DFT results

We ran DFT (r2SCAN) on MoS2Se2Ti2W (space group P3m1, #156) ((1,1) superlattice) and found that its energy of formation is -0.7 eV per atom.
When AsBaPPt2Sr (space group P3m1, #156) ((1,1) superlattice) is calculated with DFT-PBE (remark: doubtful: it includes the strain energy of another functional's geometry), the energy of formation is -1.0 eV per atom.